Computed values

Task: estimate the GGA-PBEsol result for Hg7S2Se2Te3 (space group No. 160).
Answer: lowest ω_opt(Γ) (< 0 if imaginary) 12.03 cm-1

Q: What does LAK give for RbCO3 (space group No. 167) (remark: doubtful: the average over energy may be far from the value at the Fermi level itself, and can even change the other way)?
A: The density of states within about 0.2 eV of the Fermi energy is 1.101 states/eV per atom.

Task: estimate the r²SCAN+D3(BJ) result for beta-HfNBr (space group No. 166).
Answer: max. Γ phonon freq. (computed cell) 716.2 cm-1

Q: What does r²SCAN-L give for ZrTaS3Te (space group No. 156) (on the lattice of TaMoS3Te)?
A: The computed bandgap is 0.00 eV.